Simulation summary

Sc₃P [Pnma]
functional: HSE
average DOS within approximately ±0.4 eV of the Fermi level: 0.533 states/eV per atom

Sc5RhAg4 [P4/mmm], Hf substituting for Sc (next to 8 Ag), 1 in 20
functional: r2SCAN+D3(BJ)
average DOS within approximately ±0.4 eV of the Fermi level: 0.783 states/eV per atom

Ga₃BN₂As₂ [Cm], point defect V_Ga⁰ (site 3 of 3), 32-atom cell
functional: HSE
average DOS within approximately ±0.4 eV of the Fermi level: 0.084 states/eV per atom

Ti₂Ir [I4/mmm]
functional: GGA-PBEsol
average DOS within approximately ±0.4 eV of the Fermi level: 0.538 states/eV per atom